DFT results

GGA-PBEsol run on CdHgZn6S8 [P3m1] finished: hole effective mass (harmonic mean over directions) = 0.452 m0, polycrystalline shear modulus in the Voigt-Reuss-Hill approximation = 27.60 GPa, Young's modulus E in the Hill approximation = 73.44 GPa, C11 = 108.1 GPa, C12 = 54.15 GPa
r²SCAN+rVV10 run on LaFBrI [R3m] (remark: doubtful) finished: hole effective mass (harmonic mean over directions) = 0.922 m0
DFT-LDA run on Ra3SrSe4 [Cmmm] (remark: doubtful) finished: hole effective mass (harmonic mean over directions) = 0.533 m0
r²SCAN run on GaPOSeS2 [P1] (remark: doubtful) finished: hole effective mass (harmonic mean over directions) = 1.372 m0
MS1 run on Ga4PAsSb2 [Pmm2] (remark: doubtful: the gap is so narrow that the bands may be inverted) finished: hole effective mass (harmonic mean over directions) = 0.062 m0
GGA-PBEsol run on K2Li2TeSe [Pmc21] finished: hole effective mass (harmonic mean over directions) = 0.645 m0, polycrystalline shear modulus in the Voigt-Reuss-Hill approximation = 15.06 GPa, Young's modulus E in the Hill approximation = 37.11 GPa, largest normal-mode wavenumber at the simulation cell's Brillouin-zone center = 316.7 1/cm, mixing enthalpy with respect to Pnma KLiTe and Pnma KLiSe = 13.26 meV atom⁻¹, νH = 0.232
vdW-DF3-opt2 run on Ag2CaGeCl6 [R3] (remark: doubtful) finished: hole effective mass (harmonic mean over directions) = 2.061 m0
GGA-PBEsol run on CsRbH2Br4 [I422] (remark: doubtful) finished: hole effective mass (harmonic mean over directions) = 1.071 m0
rSCAN run on CsRbLi2Br4 [Amm2] (remark: doubtful) finished: hole effective mass (harmonic mean over directions) = 1.343 m0
r²SCAN run on Lu5ScWO12 [P1] (remark: doubtful) finished: hole effective mass (harmonic mean over directions) = 2.468 m0
r²SCAN+D3(BJ) run on AgInSiSe4 [I-4] finished: hole effective mass (harmonic mean over directions) = 1.071 m0
r²SCAN+D3(BJ)-ATM run on ZrTiSe3S3 [Pm] (remark: doubtful) finished: hole effective mass (harmonic mean over directions) = 0.524 m0
SCAN+rVV10 run on CaPtH2 [R-3m] finished: hole effective mass (harmonic mean over directions) = 0.328 m0
DFT-LDA run on GaAl4As3Sb2 [R3m] finished: hole effective mass (harmonic mean over directions) = 0.172 m0
r²SCAN run on Ra2SrHf2O7 [I4/mmm] (remark: doubtful: two programs disagree under PBEsol) finished: hole effective mass (harmonic mean over directions) = 1.710 m0
GGA-PBEsol run on PbCd3Zn2Se6 [Cm] finished: hole effective mass (harmonic mean over directions) = 0.978 m0
r²SCAN run on Zr2Ni2GaSb [I-42d] finished: hole effective mass (harmonic mean over directions) = 0.790 m0
GGA-PBEsol run on ordered K0.4Li0.6I [C2/m] finished: hole effective mass (harmonic mean over directions) = 0.870 m0, polycrystalline shear modulus in the Voigt-Reuss-Hill approximation = 6.79 GPa, Young's modulus E in the Hill approximation = 17.47 GPa, νH = 0.287, speed of sound (longitudinal, polycrystalline) = 2.493 km/s
PBEsol+U run on K2CuF2Br2 [C2/m] (remark: doubtful) finished: hole effective mass (harmonic mean over directions) = 1.376 m0
r²SCAN run on Cd4SSe2Te [I-42m] finished: hole effective mass (harmonic mean over directions) = 0.266 m0
r²SCAN run on K4Br2IClF4 [Amm2] finished: hole effective mass (harmonic mean over directions) = 1.790 m0
GGA-PBEsol run on MgCdZn2S4 [R3m] finished: hole effective mass (harmonic mean over directions) = 0.468 m0, polycrystalline shear modulus in the Voigt-Reuss-Hill approximation = 23.21 GPa, Young's modulus E in the Hill approximation = 62.43 GPa, C11 = 103.4 GPa, C12 = 48.39 GPa
GGA-PBEsol run on CsRhS2 [R-3m] finished: hole effective mass (harmonic mean over directions) = 0.975 m0, polycrystalline shear modulus in the Voigt-Reuss-Hill approximation = 39.78 GPa, Young's modulus E in the Hill approximation = 100.9 GPa, C11 = 150.8 GPa, C12 = 45.90 GPa
GGA-PBEsol run on Ga3AlBP5 [R3m] finished: hole effective mass (harmonic mean over directions) = 0.251 m0, polycrystalline shear modulus in the Voigt-Reuss-Hill approximation = 55.60 GPa, Young's modulus E in the Hill approximation = 139.1 GPa, C11 = 165.7 GPa, C12 = 54.61 GPa
rSCAN run on Ca2MgO3 [P-3m1] finished: hole effective mass (harmonic mean over directions) = 0.932 m0
rMS-RPBEl run on ScAgOSe [P4/nmm] (remark: doubtful) finished: hole effective mass (harmonic mean over directions) = 0.583 m0
PBEsol+D3 run on Cd2Pb2SSe2Te [Amm2] finished: hole effective mass (harmonic mean over directions) = 0.572 m0
TASK run on half-Heusler NbIrGe [F-43m] finished: hole effective mass (harmonic mean over directions) = 0.629 m0
r²SCAN run on Na3Ag2AuC6 [C2/m] finished: hole effective mass (harmonic mean over directions) = 0.892 m0, largest normal-mode wavenumber at the simulation cell's Brillouin-zone center = 2024 1/cm, mixing enthalpy with respect to P4/mmm NaAgC2 and P4/mmm NaAuC2 = -2.394 meV atom⁻¹
r²SCAN run on KRbCaZn2Se4 [Cm] (remark: doubtful) finished: hole effective mass (harmonic mean over directions) = 0.806 m0
r²SCAN+rVV10 run on Sn3S5Se [Cm] finished: hole effective mass (harmonic mean over directions) = 0.618 m0
GGA-PBEsol run on Cu2ZnSiO4 [C2/m] (remark: doubtful) finished: hole effective mass (harmonic mean over directions) = 2.078 m0